alpha-quartz SiO2(0001), d_slab = 9.1 Å | rSCAN | valence band maximum below the vacuum level: 8.76 eV [expt.: SiO2 (amorphous): ionisation energy = 9.4 eV]
C49-TiSi2 | DFT (LDA) | density of states within about 0.2 eV of the Fermi energy: 0.265 states/eV per atom